First-principles data

- carbon (Fd-3m), pair made of Be at a substitutional site and N at a substitutional site, global-minimum configuration found for each charge state: DD-r2SCAN defect relaxation volume for q = 0 3.2 Å3, minimum dE_f/dε over defect orientations for biaxial tensile strain in the (001) plane, charge state 0 -213 meV/%, largest (most positive or least negative) strain derivative of the formation energy among defect orientations, (001) biaxial tension, q = 0 -149 meV/%, lowest slope of formation energy vs. tensile strain among defect orientations, uniaxial stress along [110], charge 0 -120 meV/%, strain derivative of the defect formation energy for uniaxial stress along [110] (tensile strain positive), charge state 0, maximum over defect orientations -49 meV/%
- c-boron monoarsenide, pair made of Si at the As position and Si at the B position, global-minimum configuration found for each charge state: r2SCAN (remark: not checked against measurements) defect relaxation volume for q = 0 11.6 Å3, slope of the defect formation energy versus biaxial strain in the (001) plane (tensile positive) for charge state 0 -157 meV/%, lowest slope of formation energy vs. tensile strain among defect orientations, uniaxial stress along [110], charge 0 -81 meV/%, strain derivative of the defect formation energy for uniaxial stress along [110] (tensile strain positive), charge state 0, maximum over defect orientations -74 meV/%
- 4H-carborundum, pair made of a Si-on-C antisite defect and N in an interstitial position, global-minimum configuration found for each charge state: DD-r2SCAN (remark: not checked against measurements) relaxation volume in charge state +1 with the Fermi level at the valence band maximum 18.2 Å3, trace of the relaxation volume tensor for q = +1, E_F at the CBM 18.7 Å3, linear strain dependence of the formation energy under in-plane biaxial tension on (001), defect charge +1, Fermi level pinned at the valence band edge -440 meV/%, minimum ∂E_form/∂ε over orientations, uniaxial tension along [100] with lateral relaxation, charge state +1, Fermi level at E_v -288 meV/%, strain coefficient of the formation energy (tension positive) for uniaxial loading along [100] with free lateral relaxation, most positive over orientations, charge +1, Fermi level at E_V 42 meV/%
- Ti2N (P42/mnm), P trapped at a vacancy of Ti, P next to 5 Ti and 1 N, host N displaced off the lattice sites: r2SCAN (remark: rough, from a coarse k-mesh) trace of the relaxation volume tensor 7.8 Å3